Calculated properties

## adsorbed cyclo-CH(SiCl3)CHCHCHCH on the Si-terminated (210) surface of HfSi (indexed with b < c < a)
rev-vdW-DF2 results
shortest bond from adsorbate Cl to surface Hf: 2.94 Å
shortest bond from adsorbate C to surface Hf: 2.76 Å
longest Cl-Si bond length within the adsorbate: 2.11 Å
Si-C bond length within the adsorbate: 1.88 Å
longest C-C bond length within the adsorbate: 1.51 Å